{"compound": "reaction HfF₂* + H* → HfF* + HF* on the Hf/N-terminated HfN(100) surface", "method": "harmonic transition-state theory on optB88-vdW//rev-vdW-DF2", "remark": "the same calculation in rev-vdW-DF2 missed its lab check on barriers; freeing the products takes more than this barrier; the path's real top is probably higher; only an estimate, as no saddle converged; a reactant or product has no intact minimum", "log10 k_fwd (s⁻¹ per site, unit coverages) at 200 °C": -21.5, "log10 k_fwd (s⁻¹ per site, unit coverages) at 300 °C": -15.5, "log10 k_fwd (s⁻¹ per site, unit coverages) at 400 °C": -11.2}
{"compound": "reaction Rh(acac)* → Rh(CH₃C(O)CHC(CH₂)O)* + H* on Rh(100)", "system": "acac: acetylacetonate", "method": "harmonic transition-state theory on RPBE//rev-vdW-DF2", "log10 k_f(200 °C) in s⁻¹": 10.3, "log10 k_f(300 °C) in s⁻¹": 10.8, "log10 k_f(400 °C) in s⁻¹": 11.1, "log10 of the reverse rate constant in s⁻¹ at 300 °C, per site at unit coverages": 7.8}
{"compound": "reaction Ru(C2H5)Cp(CO)2* + O* → Ru(cyclo[CCHCHCHCH])(C2H5)(CO)2* + OH* on Ru(0001) precovered with 5.0 O per nm²", "system": "supercell area of 1.59 nm²", "method": "harmonic transition-state theory on RPBE//rev-vdW-DF2", "remark": "may be too fast, as any rise to the separated fragments isn't counted", "log10 k_fwd (s⁻¹ per site, unit coverages) at 200 °C": 2.3}
{"compound": "Si₂Cl₆* → 2 SiCl₃* on Si-terminated C54 TiSi₂(111) with 1.7 C₆H₆/nm² preadsorbed", "system": "supercell area of 1.82 nm²", "method": "harmonic transition-state theory on r2SCAN+rVV10//rev-vdW-DF2", "remark": "the same calculation in rev-vdW-DF2 missed its lab check on clean surfaces' barriers; only an estimate, as no saddle converged; may be too fast, as any rise to the separated fragments isn't counted", "log10 k_f(200 °C) in s⁻¹": 4.8, "log10 k_f(300 °C) in s⁻¹": 6.1, "log10 k_f(400 °C) in s⁻¹": 7.1, "log₁₀ of the reaction probability per gas-surface collision at 300 °C, without blocking by the layer": -5.4}
{"compound": "surface reaction MoO₂F₂_ads → MoOF₂_ads + O_ads on Mo(110) with 10.7 × 10¹⁴ cm⁻² of preadsorbed CO", "system": "supercell area of 1.12 nm²", "method": "harmonic transition-state theory on r2SCAN+rVV10//rev-vdW-DF2", "remark": "the same calculation in rev-vdW-DF2 missed its lab check on clean surfaces' barriers; the layer rearranges into a higher form than its reference, and a lower one may exist; may be too fast, as any rise to the separated fragments isn't counted", "log10 k_f(200 °C) in s⁻¹": -1.3, "log10 k_f(300 °C) in s⁻¹": 1.0, "log10 k_f(400 °C) in s⁻¹": 2.7}
{"compound": "surface step H₂O* + F* → HF* + OH* on an Ir(211) slab carrying 12.8 preadsorbed F atoms per nm²", "system": "supercell area of 1.09 nm²", "method": "harmonic transition-state theory on rev-vdW-DF2", "remark": "this method missed its lab check on clean surfaces' barriers; the layer rearranges into a higher form than its reference, and a lower one may exist", "log10 k_fwd (s⁻¹ per site, unit coverages) at 200 °C": 6.8, "log10 k_fwd (s⁻¹ per site, unit coverages) at 300 °C": 7.9, "log10 k_fwd (s⁻¹ per site, unit coverages) at 400 °C": 8.7}
{"compound": "H transfer from adsorbed CH₃NH₂ to the Mo/Si-terminated tetragonal MoSi₂(110) surface to give CH₃NH* and H*", "method": "harmonic transition-state theory on optB88-vdW//rev-vdW-DF2", "remark": "the same calculation in rev-vdW-DF2 missed its lab check on barriers", "log10 k_f(200 °C) in s⁻¹": -0.3, "log10 k_f(300 °C) in s⁻¹": 2.0, "log10 k_f(400 °C) in s⁻¹": 3.7, "log10 of the reverse rate constant in s⁻¹ at 300 °C, per site at unit coverages": 2.0, "log10 of the reaction probability per gas-surface collision at 300 °C": -3.3}
{"compound": "decomposition of chemisorbed or physisorbed CH₂C(CH)N to surface-bound CHC(CH)N and H on Co/Si-terminated CoSi₂(110)", "method": "harmonic transition-state theory on rev-vdW-DF2", "remark": "this method missed its lab check on barriers", "log10 k_f(200 °C) in s⁻¹": 7.8, "log10 k_f(300 °C) in s⁻¹": 8.8, "log10 k_f(400 °C) in s⁻¹": 9.5, "log10 of the reverse rate constant in s⁻¹ at 300 °C, per site at unit coverages": 10.5}
{"compound": "elementary step Si(CH₃)₃* + * → Si(CH₃)₂* + CH₃* on Pt(111)", "method": "harmonic transition-state theory on r2SCAN+rVV10//rev-vdW-DF2", "remark": "the same calculation in rev-vdW-DF2 missed its lab check on barriers", "log10 k_f(200 °C) in s⁻¹": 9.1, "log10 k_f(300 °C) in s⁻¹": 9.7, "log10 k_f(400 °C) in s⁻¹": 10.1, "log10 of the reverse rate constant in s⁻¹ at 300 °C, per site at unit coverages": 2.8}
{"compound": "reaction O2* → 2 O* on Al/Cu-terminated θ-CuAl2(101)", "method": "harmonic transition-state theory on r2SCAN+rVV10//rev-vdW-DF2", "remark": "the same calculation in rev-vdW-DF2 missed its lab check on barriers; it probably has a faster way to split", "log10 k_f(200 °C) in s⁻¹": 11.9, "log10 k_f(300 °C) in s⁻¹": 12.1, "log10 k_f(400 °C) in s⁻¹": 12.3, "log10 of the reverse rate constant in s⁻¹ at 300 °C, per site at unit coverages": -34.8, "log10 of the reaction probability per gas-surface collision at 300 °C": 0.0}
{"compound": "Co(acac)3* → Co(acac)2* + acac* on Co(0001)", "system": "acac: acetylacetonate", "method": "harmonic transition-state theory on RPBE//rev-vdW-DF2", "remark": "close to its periodic image, so may depend on the cell's size; it probably has a faster way to split; no saddle, and the path may rise further; the reactant is unbound in this method, so this means little", "log10 k_f(200 °C) in s⁻¹": 11.2, "log10 k_f(300 °C) in s⁻¹": 11.5, "log10 k_f(400 °C) in s⁻¹": 11.7}
{"compound": "decomposition of SiH₃CH₃* to CH₃* + SiH₃* on Cl-covered Ni/Si-terminated NiSi(111) at 6.9 Cl/nm²", "system": "supercell area of 1.16 nm²", "method": "harmonic transition-state theory on RPBE//rev-vdW-DF2", "remark": "the barrier may be too high, as the path starts above the reactants' lowest state; the saddle has no imaginary mode on a rigid slab; the layer rearranges into a higher form than its reference, and a lower one may exist; the reactant is unbound in this method, so this means little", "log10 k_f(200 °C) in s⁻¹": -14.4, "log10 k_f(300 °C) in s⁻¹": -9.9, "log10 k_f(400 °C) in s⁻¹": -6.8}